Fe3Co2Al3 (R3m), at 3 GPa; r2SCAN meta-GGA (remark: doubtful); magnetic moment 0.52 μB per atom